{"compound": "zinc blende BAs", "system": "point defect Ga_B", "method": "hybrid DFT (HSE06)", "shortest Ga–As bond length, q = 0 [Å]": 2.28, "Ga displacement from the ideal lattice site, charge state 0 [Å]": 0.02}